Calculated properties

Calculations on a substitutional Na impurity at the Sc site in monoclinic ScAl7N8 (Cm) (alloy with ordered site occupancies) with DFT-HSE06 (remark: the host's gap may be too narrow) yield a (0/-) defect level above the top of the valence band of 1.62 eV and a (0/-) defect level below the bottom of the conduction band of 3.73 eV.